Calculated properties

Sr2GdO4(010) surface (No. 55), 10.0 Å film | HSE06 | magnetic moment: 0.86 μ_B/atom
tetragonal Heusler FeRh2Sn(100) surface, 4.1 Å film | SOGGA | magnetic moment: 1.01 μ_B/atom
Pu3Ga (No. 221) | LDA (remark: not the ground state) | magnetic moment: 3.84 μ_B/atom
ErOs2Si2(100) surface (No. 139), 6.2 Å film | PBEsol | magnetic moment: 0.50 μ_B/atom
Fe2Co5Pd5 (No. 12) | HSE06 (remark: doubtful: the cells may be in different spin or electronic states, so their differences needn't come from the stated change) | magnetic moment: 1.55 μ_B/atom
Ni2Fe2Co3 (Cm) | PBEsol | magnetic moment: 1.53 μ_B/atom
NdCuSi (No. 194) | WC | magnetic moment: 1.11 μ_B/atom
Fe6Ga (R-3m), (0001) surface, 17.1 Å film | r2SCAN | magnetic moment: 2.25 μ_B/atom
FeCo5Ni12(010) surface (No. 65), 10.5 Å film | r2SCAN+rVV10 | magnetic moment: 1.15 μ_B/atom
Ti3Pd4In2(0001) surface (No. 164), 8.5 Å film | r2SCAN (remark: doubtful) | magnetic moment: 0.04 μ_B/atom
CoNiSi(110) surface (No. 62), 5.9 Å film | HSE06 | magnetic moment: 0.57 μ_B/atom
Y2FeNiGe4(010) surface (No. 38), 6.1 Å film | HSE06 (remark: doubtful) | magnetic moment: 0.42 μ_B/atom
BaCoTe2O8 (C2/m) | PBEsol+SOC | magnetic moment: 0.25 μ_B/atom
VNbO4(010) surface (No. 60), 5.7 Å film | PBEsol | magnetic moment: 0.32 μ_B/atom
Ba2CuP2O8, (001) film, about 13 Å thick, with S for the outermost O | r2SCAN | magnetic moment: 0.08 μ_B/atom
Sc2Zr2N3, (001) film, about 11 Å thick (on the ordered crystal's own axes), with Ti for the outermost Zr | PBEsol | magnetic moment: 0.18 μ_B/atom